Calculated properties

potassium bismuth telluride K5Bi6Te12 (R-3m) by r²SCAN+rVV10 => magnetization M 0.00 μB per atom
Rb4Ag2H3I4F5 (P1) by r²SCAN+rVV10 => magnetization M 0.00 μB per atom
calcium silicide CaSi2 (I4_1/amd) by r2SCAN => magnetization M 0.00 μB per atom
AsF5 (P6_3/mmc) by rev-vdW-DF2 => magnetization M 0.00 μB per atom
barium copper titanium sulfide BaCu2TiS4 (Ama2) by r²SCAN+rVV10 => magnetization M 0.00 μB per atom
BiSb3O6 (P4332) by r²SCAN+rVV10 => magnetization M 0.00 μB per atom
EuIn2Ga8HfF36 (C2) by r2SCAN (remark: the magnetic order is undecided) => magnetization M 0.14 μB per atom
InGa2F9 (P-3c1) by r2SCAN => magnetization M 0.00 μB per atom
Na2Sc24Sb6N21 (C2/m) by r2SCAN => magnetization M 0.00 μB per atom
Bi2WO6 (Pca21) by r2SCAN => magnetization M 0.00 μB per atom
lithium gallium sulfide LiGa5S8 (C2) by r²SCAN+rVV10 => magnetization M 0.00 μB per atom
niobium gold carbide Nb2AuC (P-3m1) by r2SCAN => magnetization M 0.00 μB per atom
Sr2MgCdAs2Se (R3m) by r²SCANh => magnetization M 0.00 μB per atom
Na3GaAs2 (Ibam) by r2SCAN => magnetization M 0.00 μB per atom
ordered Bi2Se2.5S0.5 (C2/m) by r²SCAN+rVV10 => magnetization M 0.00 μB per atom
Zr8C5O4 (C2/m) by r2SCAN => magnetization M 0.00 μB per atom